Calculated properties

DFT (r2SCAN) predicts that ZnFe₄V₃ [R3̄m] has an imaginary dielectric function ε2 (interband only) at 3 eV of 20 and an imaginary dielectric function ε2 (interband only) at 5 eV of 8.4.
DFT (r2SCAN) gives PdLi₂P₄O₁₂ [P1̄] an energy above the hull (EAH) of 0.0 meV per atom, a cohesion energy of 5.07 eV per atom and a density ρ of 3.12 g/cm³.
DFT (r2SCAN) gives SnGa₂Au₃ [Pmma] an unscreened Drude plasma energy of 6.02 eV, a lowest of the three principal unscreened plasma energies of 4.74 eV, a lowest plasmon frequency of 12.30 eV, a Q_LSP (−ε′/ε″) at 633 nm of 0.60, a solar-weighted absorptance of an optically thick sample of 25 % and a T_lum (film thickness 10 nm) of 19 %.
DFT (r2SCAN) predicts that β-SbO2 [C2/c] has a C44 of 107 GPa, a C55 of 78.5 GPa, a C66 of 62.5 GPa, a C15 of -28.6 GPa, a C25 of -4.3 GPa and a C35 of -54.9 GPa.